Computed values

According to HSE06 hybrid DFT, tetragonal CdZnO₂ [No. 122] has a calculated direct band gap of 1.454 eV.
At the GGA-PBEsol level, tetragonal SrBe₂P₂ [No. 139] shows a mean atomic volume of 16.4 Å3/atom.
At the r2SCAN meta-GGA level, orthorhombic Ti₂MoAl₅ [No. 47] shows a DOS near E_F (about ±0.2 eV) of 0.593 states/eV per atom.
According to HSE06 hybrid DFT, monoclinic Y₄Si₃GeO₁₄ [No. 6] has a calculated energy band gap of 6.48 eV.
According to MACE-MPA-0 (machine-learned potential), orthorhombic HfTi₃CN₂ [No. 44] has a mean atomic volume of 11.8 Å3/atom.
According to PBEsol+D4, AgSbF4 [P4/mmm] (remark: without LO-TO splitting) has a highest Γ-point phonon frequency of 367 cm⁻¹.
At the r2SCAN+SOC level, orthorhombic TiAuZnSi [No. 47] shows a DOS near E_F (about ±0.2 eV) of 0.382 states/eV per atom and a Fermi-surface average of v_F of 5.193 10⁵ m/s.
At the DD-r2SCANH level, rhombohedral KNbO₃ shows a calculated energy band gap of 4.20 eV.